Formula & Space group & Case & Functional & Result \\
\hline
MnSTe & F-43m & - & LAK & formation energy -0.10 eV/atom \\
In3Ga5As8 & R3m & R3m order with 25% unlike pairs & DFT (r2SCAN) & theoretical band-gap energy 0.18 eV \\
CuAgSi$_4$P$_6$ & Cm & - & SG4 & formation energy -0.15 eV/atom \\
Sc8AsP3Te4 & R-3m & - & r2SCAN+SOC & density of states N(E) averaged over approximately E$_F$ ± 0.4 eV 0.428 states/eV per atom \\
MoSeTe & P3m1 & same cell size and shape as MnSeTe & rVV10 & incompressibility 55 GPa \\
Sc$_6$BC & P2/m & (001) plane strained biaxially by -1.6% & DFT (r2SCAN) & maximum distance from B to its first-shell neighbors 2.378 Å; lattice strain Δd/d$_0$ of the (001) planes 0.607 % \\
Sr$_4$Zr$_3$O$_{10}$ & I4/mmm & - & SevenNet-l3i5+D3(BJ) (machine-learned potential) & volume per atom 15.0 Å³/atom \\
C$_{10}$H$_8$N$_2$S$_2$ & P2$_1$/c & P = 1.5 GPa & HSE06+D3 & electron band mass 1.29 m₀ \\